Relaxed structures from a DFT study of interstitial H in amorphous In-Sn oxide (In:Sn = 5:1)

They can include metastable forms and reference structures, such as a clean host or a free molecule. Learned potentials proposed many of the starting structures, and made any amorphous part.

A periodic cell (In50O95Sn10), relaxed in r2SCAN:
155
Lattice="12.5885 0 0 0 12.5885 0 0 0 12.5885" pbc="T T T"
In 7.884 7.599 0.004
O 3.384 8.051 0.048
In 7.096 4.377 0.263
Sn 10.714 5.882 0.298
In 1.32 7.149 0.286
In 4.435 6.185 0.362
O 2.398 2.531 0.631
In 0.294 3.353 0.586
O 10.74 3.718 0.593
O 6.455 6.279 0.736
O 0.974 9.332 0.859
O 3.739 11.692 0.865
In 4.329 9.608 0.999
O 6.902 0.146 1.068
O 4.667 4.112 1.141
In 11.337 9.214 1.085
O 10.179 11.079 1.144
In 1.967 0.51 1.354
O 12.106 7.085 1.453
In 8.036 10.798 1.5
O 2.571 6.073 1.608
O 9.476 1.592 1.787
In 11.098 0.223 1.891
O 0.117 1.588 1.87
O 8.286 8.509 1.967
O 5.961 10.223 2.174
In 2.863 3.997 2.264
O 7.501 3.775 2.418
O 10.235 5.662 2.395
In 5.149 12.211 2.363
In 9.649 3.631 2.518
O 0.613 4.3 2.496
In 7.596 1.382 2.74
O 5.102 6.905 2.736
O 3.363 9.151 2.905
In 1.3 9.842 2.947
O 1.577 11.94 2.962
In 6.49 8.34 3.085
O 11.792 9.517 3.133
O 7.817 11.812 3.331
O 5.608 1.358 3.424
In 6.092 5.1 3.418
In 12.383 6.058 3.376
In 3.158 7.011 3.483
In 9.421 7.229 3.498
O 2.548 2.467 3.678
In 0.396 2.585 3.866
O 3.828 4.985 3.889
O 11.008 12.258 3.862
O 10.83 2.817 4.021
O 1.163 7.513 3.952
O 7.454 6.703 4.207
O 4.154 11.861 4.358
O 9.152 8.873 4.717
O 8.091 1.694 4.841
O 10.898 6.328 4.901
O 6.043 9.246 4.929
In 10.937 10.38 4.884
In 3.999 9.825 4.966
O 1.856 10.254 5.041
In 7.623 10.657 5.041
In 2.154 12.49 4.99
In 9.993 0.852 5.194
O 0.503 1.077 5.243
In 3.735 3.416 5.261
O 5.861 4.061 5.252
O 0.254 4.282 5.335
In 5.401 0.705 5.428
O 8.754 4.498 5.355
O 3.414 7.734 5.537
In 10.721 4.091 5.757
O 9.324 11.496 5.787
In 1.313 8.432 5.928
Sn 7.493 3.186 6.089
In 7.867 7.547 6.145
O 3.589 1.557 6.171
O 11.828 8.995 6.22
O 6.317 11.731 6.457
O 10.702 2.099 6.742
O 2.983 4.744 6.745
In 4.255 6.459 6.949
In 11.132 7.116 6.894
O 11.544 11.654 6.91
O 6.145 2.009 7.032
O 0.689 6.648 6.977
O 7.939 9.459 6.995
O 3.991 10.087 7.132
In 12.552 0.912 7.247
Sn 1.004 4.581 7.178
O 6.096 7.445 7.308
O 1.898 12.411 7.288
O 9.176 6.694 7.589
In 5.961 9.755 7.604
O 1.16 2.671 7.798
O 11.264 4.862 7.754
O 8.533 0.498 7.923
In 9.05 11.095 7.853
O 8.313 3.507 8.005
O 1.49 9.33 7.984
In 3.006 1.645 8.301
In 12.072 10.219 8.256
In 6.438 0.282 8.353
Sn 2.699 10.981 8.424
O 5.184 5.173 8.46
In 9.789 1.839 8.697
O 3.157 7.02 8.771
O 11.642 8.145 8.818
O 4.254 12.443 8.831
Sn 9.418 5.097 8.925
In 1.032 7.387 8.982
O 7.173 10.953 9.036
O 11.66 0.94 9.194
O 1.266 5.168 9.198
In 6.372 3.62 9.344
In 6.45 6.937 9.425
O 10.157 10.374 9.435
O 5.496 8.94 9.536
O 3.771 3.172 9.682
Sn 3.517 5.191 9.725
O 0.68 11.311 9.671
O 7.654 5.311 9.811
O 6.505 1.649 9.881
O 10.161 3.389 10.075
O 2.282 0.95 10.187
In 12.149 4.415 10.231
O 10.635 6.048 10.276
In 10.239 8.32 10.385
O 3.088 10.383 10.43
O 8.013 8.163 10.451
In 3.729 8.346 10.551
Sn 0.358 0.696 10.721
O 4.809 6.546 10.774
Sn 6.798 9.992 10.791
O 1.443 8.055 10.903
O 8.787 0.487 11.05
In 3.809 12.349 11.124
O 0.212 2.693 11.208
O 5.684 4.043 11.298
O 5.84 11.716 11.26
In 10.075 11.429 11.436
In 1.035 10.171 11.464
O 2.925 4.916 11.645
O 11.523 9.832 11.583
Sn 6.832 0.877 11.732
Sn 3.978 3.156 11.938
In 9.828 2.149 12.017
O 8.336 10.341 12.037
O 11.295 0.533 12.078
O 4.782 1.365 12.135
O 0.003 5.38 12.13
O 1.287 12.175 12.208
O 7.809 2.544 12.349
O 5.955 8.92 12.286
O 8.797 5.585 12.52
O 10.103 7.839 12.489

A periodic cell (HIn50O95Sn10, charge -1), relaxed in r2SCAN:
156
Lattice="12.5885 0 0 0 12.5885 0 0 0 12.5885" pbc="T T T"
In 7.829 7.618 0.099
O 3.287 7.988 0.077
In 1.305 7.004 0.247
In 6.965 4.385 0.343
In 4.372 6.099 0.281
O 2.268 2.599 0.388
Sn 10.638 5.827 0.4
In 0.24 3.335 0.482
O 10.654 3.691 0.602
O 0.853 9.214 0.81
O 6.334 6.368 0.934
O 3.601 11.624 0.88
In 11.289 9.161 0.995
In 4.299 9.57 1.006
O 4.642 4.025 1.051
O 6.789 0.139 1.198
O 10.141 11.022 1.165
In 1.861 0.465 1.426
O 12.143 6.929 1.473
O 2.64 5.952 1.611
In 7.95 10.769 1.646
O 12.578 1.572 1.741
In 11.058 0.184 1.804
O 9.421 1.554 1.852
O 8.24 8.524 2.056
In 2.915 3.735 2.206
O 5.888 10.21 2.262
In 4.972 12.267 2.31
O 7.491 3.699 2.386
O 0.619 4.221 2.417
O 10.161 5.687 2.454
In 9.631 3.607 2.569
O 1.06 11.586 2.741
In 7.554 1.333 2.829
In 1.232 9.462 2.846
O 3.414 8.927 2.866
O 2.486 1.808 2.982
O 11.441 9.111 3.118
In 6.464 8.317 3.223
In 12.398 5.911 3.419
O 5.284 6.642 3.423
O 8.016 11.835 3.418
O 5.566 1.265 3.522
In 3.207 6.77 3.51
In 9.721 7.574 3.498
In 0.43 2.558 3.706
In 6.796 5.184 3.675
O 11.089 12.275 3.801
O 1.178 7.428 3.882
O 10.884 2.783 4.012
O 3.19 4.685 4.028
O 3.8 11.801 4.212
O 7.794 6.914 4.299
O 8.694 4.319 4.834
O 9.158 9.113 4.817
In 10.934 10.424 4.824
In 1.476 12.08 4.769
O 8.064 1.61 4.947
O 10.9 6.349 4.945
In 3.981 9.782 4.865
O 1.821 10.027 4.853
O 6.079 9.415 5.003
In 10.035 0.881 5.084
O 0.955 1.385 5.234
In 7.715 10.865 5.2
O 5.97 4.226 5.337
O 0.225 4.351 5.254
In 4.914 0.538 5.363
O 3.392 7.738 5.509
In 3.96 3.731 5.617
In 10.652 4.126 5.721
In 1.315 8.331 5.876
O 9.515 11.621 6.011
Sn 7.557 3.185 6.075
O 11.839 8.992 6.123
In 7.941 7.772 6.196
O 12.344 11.644 6.183
O 3.84 1.899 6.425
O 6.248 11.987 6.434
O 10.907 2.033 6.6
O 2.937 4.984 6.929
In 11.139 7.176 6.916
O 0.663 6.717 7.016
O 3.959 10.18 7.041
In 0.149 1.015 7.119
Sn 0.936 4.654 7.141
In 4.24 6.727 7.065
O 7.911 9.655 7.076
O 6.16 7.526 7.297
O 2.041 12.539 7.307
O 6.331 2.486 7.47
O 8.981 3.662 7.456
O 9.196 6.733 7.545
In 5.898 9.87 7.594
O 11.395 4.881 7.701
O 1.19 2.788 7.83
O 1.517 9.375 7.868
In 12.193 10.343 7.892
O 8.531 0.609 8.12
In 8.976 11.168 8.121
In 6.399 0.467 8.356
In 2.978 1.673 8.393
Sn 2.7 11.029 8.427
H 10.794 11.287 8.435
In 9.986 1.921 8.516
O 5.064 5.31 8.456
Sn 9.434 5.107 8.841
O 11.573 8.349 8.767
O 3.119 7.226 8.851
O 4.241 12.467 8.895
O 11.774 0.918 9.024
In 0.982 7.533 9.004
O 6.941 11.127 9.007
O 1.238 5.279 9.197
In 6.107 3.585 9.322
In 6.441 6.883 9.418
O 7.578 5.121 9.467
O 5.57 8.948 9.469
O 0.726 11.308 9.57
O 3.761 3.261 9.66
Sn 3.385 5.315 9.674
O 9.191 10.139 9.938
O 6.361 1.651 10.021
O 10.114 3.402 10.008
O 10.598 6.101 10.141
In 12.121 4.445 10.167
O 2.277 1.008 10.281
In 10.159 8.287 10.374
O 3.063 10.377 10.424
O 7.884 7.944 10.574
Sn 0.32 0.668 10.687
In 3.894 8.44 10.668
Sn 6.879 10.004 10.747
O 4.802 6.549 10.774
O 1.306 8.061 10.944
O 0.056 2.667 11.107
In 3.801 12.318 11.157
O 8.626 0.369 11.287
O 5.625 4.106 11.304
In 0.966 10.15 11.41
O 5.826 11.667 11.389
O 11.447 9.848 11.501
O 2.843 4.99 11.587
In 9.896 11.332 11.574
Sn 6.726 0.871 11.841
Sn 3.89 3.153 11.848
O 11.188 0.497 11.95
In 9.724 2.126 11.989
O 12.477 5.338 12.075
O 5.68 8.968 12.111
O 4.688 1.357 12.219
O 1.187 12.138 12.203
O 8.162 10.091 12.303
O 7.729 2.561 12.389
O 8.687 5.587 12.548
O 10.097 7.771 12.501

A periodic cell (HIn50O95Sn10, charge -1), relaxed in HSE06:
156
Lattice="12.5885 0 0 0 12.5885 0 0 0 12.5885" pbc="T T T"
In 7.891 7.589 0.102
O 3.264 7.991 0.072
In 6.967 4.4 0.346
In 4.362 6.112 0.272
In 1.298 7.018 0.257
O 2.263 2.626 0.368
Sn 10.657 5.812 0.443
In 0.23 3.311 0.48
O 10.651 3.666 0.614
O 6.335 6.388 0.845
O 0.831 9.212 0.825
O 3.596 11.644 0.912
O 4.628 4.041 1.036
In 11.277 9.181 1.001
In 4.25 9.583 1.018
O 6.76 0.152 1.211
O 10.116 11.041 1.153
In 1.84 0.438 1.426
O 12.16 6.897 1.496
O 2.642 5.965 1.612
In 7.922 10.767 1.632
O 12.556 1.54 1.729
In 11.003 0.201 1.816
O 9.386 1.557 1.917
O 8.243 8.51 2.053
In 2.906 3.738 2.188
O 5.874 10.189 2.242
In 4.972 12.241 2.342
O 7.486 3.742 2.395
O 0.62 4.202 2.413
O 10.155 5.679 2.465
In 9.615 3.603 2.578
O 1.076 11.557 2.752
In 7.537 1.302 2.864
O 2.458 1.814 2.939
O 3.404 8.922 2.873
In 1.232 9.44 2.853
O 11.417 9.102 3.111
In 6.477 8.325 3.224
In 12.425 5.896 3.427
O 5.308 6.646 3.37
O 7.971 11.8 3.415
In 3.23 6.761 3.508
In 9.726 7.562 3.519
O 5.567 1.222 3.562
In 0.431 2.538 3.687
In 6.801 5.189 3.709
O 11.056 12.251 3.795
O 1.198 7.413 3.89
O 10.896 2.792 4.004
O 3.247 4.674 4
O 3.804 11.785 4.244
O 7.791 6.919 4.319
O 9.159 9.1 4.832
In 10.921 10.41 4.832
In 1.46 12.046 4.765
O 8.708 4.314 4.856
O 10.928 6.35 4.931
In 3.979 9.769 4.88
O 1.825 10.005 4.856
O 8.089 1.616 4.955
O 6.074 9.423 4.985
In 10.046 0.87 5.087
O 0.948 1.351 5.201
In 7.708 10.861 5.21
O 5.987 4.21 5.349
O 0.244 4.352 5.253
In 4.897 0.517 5.4
O 3.407 7.729 5.514
In 3.97 3.743 5.617
In 10.675 4.12 5.707
In 1.322 8.318 5.877
O 9.504 11.615 6.006
Sn 7.576 3.181 6.083
O 11.847 8.984 6.119
In 7.933 7.775 6.211
O 12.349 11.634 6.175
O 3.87 1.921 6.437
O 6.26 11.999 6.456
O 10.921 2.018 6.583
O 2.935 5.006 6.893
In 11.153 7.17 6.907
O 0.669 6.722 7.027
In 0.172 1.017 7.099
Sn 0.944 4.661 7.138
In 4.232 6.74 7.093
O 7.892 9.661 7.073
O 3.968 10.188 7.055
O 6.159 7.515 7.31
O 2.048 12.54 7.314
O 6.377 2.486 7.491
O 9.001 3.647 7.457
O 9.214 6.725 7.51
In 5.897 9.888 7.616
O 11.403 4.875 7.665
O 1.22 2.791 7.782
O 1.524 9.378 7.864
In 12.204 10.337 7.883
In 8.984 11.146 8.125
O 8.57 0.584 8.179
In 6.439 0.472 8.383
In 2.981 1.68 8.393
Sn 2.695 11.035 8.429
H 10.805 11.29 8.398
In 10.017 1.919 8.495
O 5.043 5.307 8.47
Sn 9.437 5.105 8.811
O 11.582 8.349 8.763
O 3.107 7.223 8.868
O 4.246 12.478 8.884
O 11.808 0.937 8.999
In 0.983 7.542 9.01
O 6.955 11.118 9.029
O 1.233 5.273 9.193
In 6.109 3.594 9.327
O 7.581 5.137 9.422
In 6.439 6.889 9.437
O 5.577 8.947 9.465
O 0.713 11.295 9.568
O 3.745 3.268 9.675
Sn 3.384 5.322 9.685
O 9.235 10.137 9.938
O 6.39 1.668 10.029
O 10.12 3.398 9.989
O 10.599 6.102 10.089
In 12.116 4.458 10.179
O 2.263 0.981 10.257
In 10.183 8.294 10.379
O 3.06 10.391 10.407
O 7.867 7.959 10.601
Sn 0.314 0.672 10.676
In 3.903 8.463 10.678
O 4.793 6.568 10.767
Sn 6.84 10.015 10.768
O 1.26 8.07 10.953
O 0.055 2.673 11.098
In 3.818 12.337 11.119
O 5.631 4.113 11.302
O 8.608 0.373 11.35
In 0.944 10.157 11.408
O 5.83 11.709 11.373
O 11.435 9.862 11.529
O 2.853 5.007 11.584
In 9.881 11.34 11.57
Sn 3.891 3.174 11.848
O 11.167 0.515 11.897
Sn 6.717 0.899 11.86
In 9.716 2.147 11.947
O 12.452 5.329 12.084
O 5.571 9.058 12.076
O 4.678 1.377 12.181
O 1.162 12.14 12.196
O 8.133 10.085 12.3
O 7.736 2.579 12.401
O 10.138 7.753 12.501
O 8.72 5.578 12.563

A periodic cell (HIn50O95Sn10, charge +1), relaxed in r2SCAN:
156
Lattice="12.5885 0 0 0 12.5885 0 0 0 12.5885" pbc="T T T"
O 8.659 5.607 0.036
In 7.795 7.605 0.025
O 3.346 8.024 0.049
Sn 10.645 5.879 0.281
In 4.373 6.105 0.264
In 1.333 7.064 0.271
In 6.94 4.403 0.416
O 2.316 2.588 0.497
In 0.26 3.347 0.538
O 10.681 3.725 0.521
O 0.924 9.312 0.883
O 6.305 6.413 0.98
In 11.304 9.189 1.019
In 4.282 9.577 1.025
O 3.63 11.664 1.009
O 6.836 0.138 1.061
O 4.643 4.027 1.075
O 10.133 11.027 1.107
O 12.135 7.04 1.418
In 1.926 0.555 1.464
In 7.979 10.749 1.488
O 2.645 5.987 1.62
In 11 0.207 1.734
O 9.431 1.59 1.755
O 12.586 1.556 1.79
O 8.26 8.55 1.96
O 5.92 10.149 2.206
In 2.921 3.756 2.264
In 9.706 3.631 2.447
O 10.253 5.695 2.396
In 5.146 12.192 2.357
O 7.574 3.73 2.451
O 0.622 4.212 2.473
In 7.573 1.37 2.73
O 3.395 8.942 2.909
O 1.119 11.711 2.916
In 1.22 9.486 2.979
In 6.455 8.183 3.07
O 11.535 9.19 3.15
O 2.424 1.799 3.189
In 12.414 5.973 3.346
O 7.806 11.819 3.283
H 0.235 11.971 3.291
O 5.594 1.336 3.438
In 9.728 7.545 3.434
O 5.269 6.547 3.501
In 3.198 6.77 3.558
In 0.403 2.53 3.801
In 6.796 5.107 3.817
O 11.136 12.195 3.753
O 1.178 7.46 3.938
O 10.828 2.797 3.985
O 3.141 4.676 4.086
O 7.828 6.862 4.219
O 4.071 11.809 4.315
O 8.091 1.64 4.834
O 9.196 9.039 4.771
O 10.931 6.315 4.898
O 6.086 9.229 4.905
In 4.014 9.741 4.905
In 10.913 10.393 4.925
In 10.066 0.888 5.049
O 1.849 10.195 4.957
In 7.625 10.702 5.011
In 2.163 12.486 4.981
O 0.467 1.018 5.184
O 8.639 4.398 5.244
O 0.241 4.232 5.313
In 5.322 0.66 5.403
O 5.919 4.13 5.421
In 3.921 3.544 5.566
O 3.366 7.7 5.561
In 10.678 4.137 5.685
O 9.317 11.627 5.734
In 1.331 8.425 5.968
O 3.507 1.605 6.08
In 7.941 7.691 6.146
Sn 7.515 3.038 6.168
O 11.854 8.995 6.209
O 6.288 11.743 6.437
O 10.687 2.12 6.667
In 11.142 7.123 6.883
O 11.516 11.638 6.908
O 6.031 1.977 7.005
O 3.019 4.802 6.996
O 0.68 6.646 6.982
In 4.303 6.581 7
O 7.959 9.573 7.008
O 3.978 10.064 7.081
In 12.534 0.91 7.211
Sn 0.987 4.584 7.154
O 1.88 12.39 7.245
O 6.158 7.518 7.31
O 9.181 6.726 7.574
In 5.962 9.809 7.59
O 1.156 2.663 7.737
O 11.204 4.864 7.706
In 9.053 11.212 7.819
O 8.464 0.592 7.926
O 8.297 3.52 7.998
O 1.469 9.352 8.003
In 2.971 1.637 8.295
In 12.05 10.228 8.286
In 6.377 0.308 8.377
Sn 2.718 10.972 8.391
O 5.222 5.226 8.46
In 9.816 1.882 8.634
O 3.132 7.075 8.785
O 11.613 8.151 8.817
O 4.21 12.454 8.779
Sn 9.414 5.129 8.904
In 1 7.39 9.008
O 7.15 11.014 9.043
O 11.644 0.95 9.143
O 1.207 5.173 9.177
In 6.389 3.686 9.419
In 6.463 6.983 9.421
O 10.112 10.404 9.408
O 5.463 8.985 9.51
O 3.756 3.192 9.649
Sn 3.494 5.213 9.636
O 0.619 11.336 9.711
O 7.672 5.35 9.809
O 6.429 1.699 9.889
O 10.124 3.408 10.047
O 2.239 0.972 10.159
In 12.12 4.415 10.226
O 10.597 6.053 10.301
In 10.189 8.324 10.371
O 3.045 10.396 10.417
O 7.976 8.184 10.471
In 3.721 8.367 10.566
Sn 0.321 0.684 10.709
O 4.817 6.577 10.748
Sn 6.73 10.04 10.781
O 1.407 8.065 10.921
O 8.693 0.5 11.078
O 0.135 2.67 11.168
In 3.676 12.35 11.194
O 5.633 4.124 11.326
O 5.732 11.742 11.258
In 10.001 11.423 11.386
O 11.486 9.824 11.549
In 1.004 10.177 11.484
O 2.885 4.971 11.558
Sn 6.741 0.904 11.742
Sn 3.904 3.161 11.854
O 11.228 0.506 12.009
In 9.72 2.174 11.961
O 8.27 10.362 12.017
O 4.694 1.37 12.132
O 12.549 5.353 12.117
O 1.349 12.213 12.221
O 5.888 8.947 12.26
O 7.702 2.591 12.371
O 10.053 7.82 12.48

A periodic cell (HIn50O95Sn10, charge +1), relaxed in HSE06:
156
Lattice="12.5885 0 0 0 12.5885 0 0 0 12.5885" pbc="T T T"
O 8.683 5.605 0.015
In 7.81 7.594 0.037
O 3.354 8.054 0.046
Sn 10.644 5.867 0.348
In 4.367 6.116 0.256
In 1.328 7.082 0.278
In 6.951 4.403 0.394
O 2.292 2.601 0.458
In 0.235 3.322 0.531
O 10.662 3.702 0.542
O 6.311 6.372 0.9
O 0.901 9.306 0.882
In 11.292 9.188 1.025
In 4.292 9.592 1.041
O 6.803 0.147 1.098
O 4.613 4.031 1.051
O 10.137 11.032 1.107
O 3.611 11.661 1.066
In 1.919 0.551 1.441
O 12.149 7.018 1.442
In 7.975 10.748 1.497
O 2.647 6.019 1.608
In 10.974 0.212 1.746
O 12.575 1.53 1.775
O 9.411 1.582 1.778
O 8.257 8.539 1.97
In 2.902 3.769 2.233
O 5.919 10.176 2.233
O 7.566 3.752 2.444
O 10.231 5.691 2.41
In 5.111 12.198 2.386
In 9.685 3.616 2.468
O 0.623 4.208 2.457
In 7.585 1.317 2.77
O 3.394 8.952 2.915
O 1.115 11.696 2.921
In 1.215 9.462 2.97
O 2.421 1.831 3.118
In 6.484 8.237 3.115
O 11.528 9.182 3.147
In 12.438 5.967 3.348
O 7.898 11.786 3.299
H 0.223 11.948 3.269
O 5.298 6.592 3.429
O 5.629 1.27 3.505
In 3.224 6.781 3.545
In 9.734 7.539 3.477
In 0.424 2.522 3.778
In 6.794 5.133 3.792
O 11.136 12.179 3.758
O 1.201 7.45 3.934
O 10.861 2.793 3.963
O 3.202 4.691 4.04
O 7.821 6.875 4.256
O 4.031 11.808 4.369
O 8.155 1.64 4.832
O 9.193 9.045 4.792
O 10.961 6.315 4.877
O 6.09 9.27 4.922
In 4.015 9.73 4.915
O 1.842 10.157 4.949
In 10.923 10.384 4.945
In 2.096 12.37 4.984
In 10.093 0.859 5.056
In 7.647 10.731 5.051
O 0.518 1.032 5.168
O 8.672 4.378 5.198
O 0.262 4.232 5.309
O 5.943 4.125 5.384
In 5.264 0.654 5.462
In 3.932 3.593 5.557
O 3.379 7.699 5.564
In 10.701 4.123 5.652
O 9.349 11.613 5.816
In 1.324 8.402 5.964
O 3.536 1.687 6.136
Sn 7.536 3.046 6.127
In 7.922 7.707 6.171
O 11.854 8.957 6.19
O 6.291 11.758 6.464
O 10.719 2.098 6.639
O 11.669 11.608 6.814
In 11.147 7.107 6.875
O 6.096 1.971 6.992
O 3.004 4.839 6.964
O 0.676 6.645 6.993
In 4.278 6.607 7.042
O 7.923 9.578 7.03
O 3.979 10.067 7.092
In 12.569 0.91 7.187
Sn 0.986 4.588 7.153
O 1.918 12.387 7.23
O 6.14 7.521 7.343
O 9.188 6.725 7.532
O 11.187 4.856 7.648
In 5.944 9.824 7.625
O 1.157 2.673 7.72
O 8.327 3.519 7.949
In 8.995 11.187 7.88
O 8.496 0.571 8.023
O 1.47 9.351 7.992
In 2.961 1.659 8.288
In 12.048 10.237 8.268
In 6.401 0.334 8.391
Sn 2.708 10.969 8.384
O 5.194 5.212 8.47
In 9.862 1.903 8.587
O 3.11 7.068 8.811
O 11.614 8.175 8.812
O 4.211 12.463 8.786
Sn 9.415 5.124 8.85
In 0.981 7.394 9.015
O 11.667 0.947 9.103
O 7.117 11.016 9.075
O 1.168 5.177 9.172
In 6.395 3.69 9.421
In 6.46 6.991 9.446
O 10.12 10.411 9.409
O 5.461 8.991 9.545
O 3.702 3.202 9.669
Sn 3.497 5.219 9.656
O 7.67 5.351 9.74
O 0.593 11.322 9.713
O 6.426 1.71 9.905
O 10.118 3.403 10.022
O 2.206 0.946 10.113
In 12.095 4.427 10.242
O 10.595 6.058 10.205
In 10.204 8.303 10.379
O 3.034 10.405 10.39
O 7.98 8.181 10.495
In 3.702 8.376 10.57
Sn 0.303 0.683 10.694
O 4.809 6.594 10.742
Sn 6.721 10.041 10.817
O 1.398 8.072 10.928
In 3.696 12.375 11.096
O 8.66 0.474 11.163
O 0.104 2.668 11.159
O 5.622 4.123 11.312
O 5.726 11.742 11.286
In 9.991 11.415 11.403
In 0.982 10.188 11.482
O 2.888 4.996 11.559
O 11.468 9.818 11.559
Sn 6.724 0.907 11.771
In 9.704 2.171 11.948
Sn 3.893 3.173 11.852
O 11.21 0.508 11.976
O 8.265 10.358 12.037
O 4.67 1.372 12.096
O 12.498 5.351 12.125
O 1.333 12.217 12.205
O 5.907 8.961 12.304
O 7.694 2.594 12.364
O 10.08 7.797 12.487

A periodic cell (HIn50O95Sn10, charge +1), relaxed in r2SCAN:
156
Lattice="12.5885 0 0 0 12.5885 0 0 0 12.5885" pbc="T T T"
In 7.854 7.551 0.046
O 3.345 8.05 0.058
In 7.118 4.319 0.208
Sn 10.651 5.804 0.35
In 1.268 7.126 0.303
In 4.44 6.203 0.399
O 2.36 2.522 0.636
In 0.233 3.321 0.558
O 10.678 3.668 0.626
O 6.477 6.174 0.846
O 3.695 11.633 0.829
O 0.923 9.318 0.866
In 4.325 9.563 1.035
O 6.877 0.06 1.1
In 11.307 9.153 1.08
O 10.169 11.051 1.145
O 4.62 4.125 1.165
In 1.934 0.504 1.298
O 12.067 7.017 1.486
In 8.028 10.761 1.541
O 2.538 6.077 1.609
O 0.087 1.548 1.845
In 11.053 0.214 1.903
O 9.445 1.575 1.881
O 8.265 8.473 2.002
O 5.948 10.23 2.205
In 2.808 4.003 2.265
In 5.072 12.199 2.322
O 7.424 3.719 2.367
O 10.115 5.624 2.372
O 0.578 4.272 2.466
In 7.532 1.386 2.679
In 9.554 3.619 2.688
O 5.048 6.996 2.687
O 3.319 9.19 2.935
In 1.282 9.903 2.945
O 1.684 11.974 2.95
O 11.792 9.473 3.106
In 6.472 8.37 3.15
O 5.556 1.365 3.34
In 6.03 5.109 3.278
In 12.376 6.022 3.412
O 7.916 11.795 3.394
In 3.123 7.035 3.484
In 9.348 7.166 3.524
O 2.55 2.477 3.713
In 0.38 2.566 3.835
O 3.827 5.013 3.849
O 10.994 12.172 3.86
O 10.843 2.67 4.039
O 1.135 7.502 3.972
O 7.38 6.687 4.244
O 4.24 11.87 4.374
O 9.079 8.868 4.712
In 10.826 10.258 4.78
In 2.319 0.049 4.918
O 7.881 1.556 4.941
O 8.825 4.267 4.88
O 10.852 6.329 4.872
O 6.035 9.293 4.986
In 3.969 9.855 4.986
In 9.915 0.805 5.101
O 1.801 10.331 5.067
In 7.652 10.694 5.121
O 0.592 1.065 5.201
O 5.872 4.064 5.16
In 3.747 3.464 5.255
O 0.2 4.296 5.272
In 5.557 0.758 5.36
O 3.383 7.789 5.534
In 10.677 3.994 5.787
In 1.274 8.47 5.908
O 9.45 11.455 5.949
Sn 7.505 3.261 6.004
O 3.772 1.584 6.158
In 7.782 7.578 6.16
O 11.76 9.007 6.219
H 0.253 11.309 6.246
O 6.352 11.821 6.506
O 10.772 1.946 6.657
O 2.926 4.813 6.662
O 12.023 11.573 6.705
In 11.114 7.102 6.854
In 4.168 6.526 6.976
O 0.673 6.693 6.962
O 7.872 9.476 7.028
Sn 0.957 4.626 7.124
In 0.069 1.031 7.198
O 3.962 10.113 7.152
O 6.231 2.319 7.304
O 6.045 7.454 7.346
O 1.979 12.484 7.286
O 9.16 6.622 7.466
O 8.799 3.583 7.572
O 1.244 2.726 7.74
O 11.377 4.823 7.691
In 5.895 9.732 7.665
O 8.495 0.504 8.005
O 1.439 9.356 7.966
In 8.885 11.081 7.971
In 3.044 1.634 8.297
In 12.011 10.176 8.297
In 6.394 0.323 8.391
Sn 2.658 10.998 8.436
O 5.024 5.229 8.465
In 9.841 1.85 8.593
O 3.092 7.07 8.811
O 11.584 8.124 8.809
Sn 9.39 5.067 8.856
O 4.263 12.443 8.87
In 0.983 7.403 8.98
O 11.685 0.895 9.087
O 7.071 10.94 9.098
In 6.075 3.509 9.248
O 1.251 5.175 9.183
O 10.157 10.386 9.404
O 7.529 5.11 9.516
In 6.383 6.846 9.452
O 3.799 3.16 9.646
O 5.461 8.888 9.592
Sn 3.399 5.193 9.745
O 0.632 11.292 9.66
O 6.49 1.615 9.959
O 10.119 3.355 10.034
O 2.256 0.929 10.165
In 12.111 4.412 10.203
O 10.593 6.027 10.153
O 7.976 8.071 10.445
In 10.198 8.248 10.403
O 3.039 10.369 10.416
In 3.669 8.328 10.567
Sn 0.325 0.678 10.682
O 4.747 6.509 10.823
Sn 6.751 9.925 10.849
O 1.379 8.034 10.921
O 8.737 0.399 11.126
In 3.777 12.322 11.14
O 0.167 2.677 11.166
O 5.666 4.014 11.294
O 5.788 11.635 11.345
In 0.992 10.149 11.469
In 10.046 11.384 11.477
O 2.858 4.848 11.65
O 11.472 9.772 11.562
Sn 6.8 0.802 11.77
O 11.265 0.52 12.026
In 9.786 2.125 11.994
Sn 3.975 3.149 11.985
O 12.507 5.358 12.105
O 8.322 10.241 12.061
O 4.743 1.334 12.179
O 1.244 12.153 12.178
O 8.768 5.545 12.339
O 7.779 2.443 12.439
O 5.965 8.818 12.356
O 10.076 7.771 12.51
